{"formula": "Cd2AsI", "sg": "R3m", "xc": "PBE+D3(BJ)", "volume per atom [Å³/atom]": 32.9}
{"formula": "MoNb₃O₈", "sg": "Cmmm", "case": "-1% biaxial strain in the (100) plane", "xc": "SevenNet-0 (machine-learned potential)", "volume per atom [Å³/atom]": 12.3}
{"formula": "AlAuSe₂", "sg": "P3m1", "xc": "SevenNet-l3i5 (machine-learned potential)", "volume per atom [Å³/atom]": 26.0}
{"formula": "Al₂ScAs₃", "sg": "P6̄m2", "xc": "MACE-MPA-0 (machine-learned potential)", "volume per atom [Å³/atom]": 19.1}
{"formula": "ordered LiIn₀.₅Ga₀.₅", "sg": "P6₃/mmc", "case": "at 2 GPa", "xc": "DFT (PBEsol)", "volume per atom [Å³/atom]": 18.5}
{"formula": "ordered PbSi₀.₅Ge₁.₅", "sg": "P3m1", "case": "+3% biaxial strain in the (0001) plane", "xc": "PET-OMat-S (machine-learned potential)", "volume per atom [Å³/atom]": 30.7}
{"formula": "NiCu3", "sg": "C2/m", "case": "+2.25% biaxial strain in the (001) plane", "xc": "MACE-MPA-0 (machine-learned potential)", "volume per atom [Å³/atom]": 11.9}
{"formula": "Co₃Ir₄Ru", "sg": "P2", "xc": "LAK", "remark": "doubtful", "volume per atom [Å³/atom]": 13.8}